VNi$_3$Pt$_{12}$ intermetallic (space group P4/mmm); DFT-r2SCAN; nearest neighbours (Ni–Pt): 2.71 Å; nearest neighbours (Pt–Pt): 2.72 Å; nearest neighbours (V–Pt): 2.73 Å